Simulation summary

Calculations on the cleavage of the Si–Ge bond by aqueous F⁻ in the Si(SiH₃)₂(OH)-GeH₃ cluster model of SiGe (microsolvated by 3 extra waters, 1 mol/L etchant, associative route) with ωB97M-V/C-PCM//B3LYP-D4 (remark: this method missed its lab check; the change with temperature is unreliable; rough, as its top isn't a saddle; a lower path may exist; ωB97M-V's barriers for Ge and SiGe are far above those from measured etch rates) yield a base-10 logarithm of the per-bond Eyring rate in s⁻¹ at 80 °C and an etchant concentration of 1 mol L⁻¹ of 3.5.
Calculations on the Si–N bond-breaking step in wet etching of silicon nitride by aqueous HF (Si(NH₂)-NH at one corner of a Si₄(NH)₆ cage cluster, H at the others) (3 additional explicit water molecules, 1 M etchant, direct pathway without adduct formation) with LC-ωPBE-D3(BJ)/SMD//B3LYP-D4 (remark: this method missed its lab check; the change with temperature is unreliable; ωB97M-V's Si-N barriers are far below those from measured etch rates) yield a base-10 logarithm of the per-bond Eyring rate in s⁻¹ at 80 °C and an etchant concentration of 1 mol L⁻¹ of 11.1.
With ωB97M-V/C-PCM//B3LYP-D4, we obtain for the cleavage of the Si–Ge bond by aqueous F⁻ in the Si(GeH₃)₂F-GeH₃ cluster model of SiGe (microsolvated by 3 extra waters, 1 mol/L etchant, associative route) (remark: this method missed its lab check; the change with temperature is unreliable; ωB97M-V's barriers for Ge and SiGe are far above those from measured etch rates) a base-10 logarithm of the per-bond Eyring rate in s⁻¹ at 80 °C and an etchant concentration of 1 mol L⁻¹ of 5.3.
With LC-ωPBE-D3(BJ)/SMD//B3LYP-D4, we obtain for the aqueous cleavage of the Si-N bond of Si(NHSiH3)2(OH)-NHSiH3 (a cluster model of silicon nitride) by HF (3 further explicit waters, etchant at 1 mol/L, associative path) (remark: this method missed its lab check; the change with temperature is unreliable; ωB97M-V's Si-N barriers are far below those from measured etch rates) a base-10 logarithm of the per-bond Eyring rate in s⁻¹ at 80 °C and an etchant concentration of 1 mol L⁻¹ of 4.1.